At the DFT (r2SCAN) level, an O atom (bonded to 1 In and 2 Ga; 2.88 Å from the defect) at an O vacancy holding one H (charge -1; as H on metal; the missing O was bonded to 2 Ga and 1 Zn; nearest metals Zn at 1.7 Å, Ga at 1.7 Å, Ga at 2.9 Å, Ga at 3.5 Å and In at 3.8 Å) in reduced-density amorphous InGaZnO4 (ρ = 4.75 g cm⁻³) (remark: not checked against measurements; a learned potential made the glass; metals trap two of the electrons, and in HSE06 such forms are almost never as stable as charge +1; without the cell's charged background, about 0.2 eV higher per unit of positive charge; with the core hole its sign may differ) shows an initial-state O 1s binding-energy shift (relative to its element's mean in the defect-free film) of -0.09 eV and an initial-state O 1s binding-energy shift (relative to the same atom without the defect) of -0.04 eV.